Within HSE06 on r²SCAN geometries, a Zn atom (bonded to 4 O; to 5 O without the defect; 3.49 Å from the defect) at interstitial H (charge -1; as a hydroxyl; nearest metals Ga at 2.4 Å, In at 2.6 Å, In at 2.6 Å, Zn at 3.0 Å and Ga at 3.2 Å) in amorphous InGaZnO4 (cooled at 270 K/ps) (remark: such values missed their lab check; a learned potential made the glass; it may ionize in a larger cell; metals trap two of the electrons, and in HSE06 such forms are almost never as stable as charge +1; includes a lasting rearrangement of the glass) is found to have a zinc-67 quadrupolar coupling C_Q of 35.4 MHz.